Computed values

According to r2SCAN meta-GGA, Y6Al2CN (space group Fm-3m, no. 225) has a modulus of rigidity of 71.4 GPa, a Young's modulus (Y) of 169 GPa, a ν of 0.18, a crystal density of 4.53 g cm⁻³, a B of 88.7 GPa and an AU of 0.01. According to r²SCAN+rVV10, Ba3Zn2P4 (space group C2/m, no. 12) has a modulus of rigidity of 32.5 GPa, a Young's modulus (Y) of 80.6 GPa, a ν of 0.24, a crystal density of 4.82 g cm⁻³, a B of 51.7 GPa and an AU of 0.36. According to r²SCAN+U, ferric arsenate (FeAsO4) (space group Imma, no. 74) has a modulus of rigidity of 52.3 GPa, a Young's modulus (Y) of 132 GPa, a ν of 0.27, a crystal density of 4.04 g cm⁻³, a B of 93.6 GPa and an AU of 0.31. When FeAsO4 (monoclinic, P21/c) is measured, the density is 4.32 g/cm³ (single crystal, specific gravity). At the r²SCAN+rVV10 level, NiGeS3 (space group C2/m) shows a modulus of rigidity of 16.4 GPa, a Young's modulus (Y) of 41.6 GPa, a ν of 0.27, a crystal density of 3.74 g cm⁻³, a B of 21.8 GPa and an AU of 6.4.